Calculated properties

When N on the O site paired with an O vacancy in α-quartz SiO₂ (charge -1, atom: Si with 1 N at 1.62 Å, 2 O at 1.66 to 1.67 Å and 1 Si at 2.41 Å, 1.3 Å from the defect) is calculated with PBEsol ΔSCF on r²SCAN geometries (remark: such values missed their lab check; the frozen core may make Si's shifts 10 to 20% too large), the ΔBE(Si 2p) vs. defect-free bulk is -2.83 eV.

When a Si atom (bonded to 1 O at 1.65 Å and 3 C at 1.87 to 1.91 Å; 0.7 Å into the 4H-SiC from the interface at the Si face (0001) of 4H-SiC) in a stack of SiO₂ on the {0001} faces of 4H-SiC (structural model 4) is calculated with PBEsol ΔSCF on HSE06 geometries (remark: atoms' shifts narrowly missed their lab check; one small model of the interface; the frozen core made Si's shifts 12% too large in test molecules), the Si 2p CLS vs. mean BE inside 4H-SiC is 0.57 eV, the Si 2p ΔBE (initial state only, vs. 4H-SiC interior average) is 0.27 eV and the final-state part of the Si 2p CLS (vs. 4H-SiC interior mean) is 0.30 eV.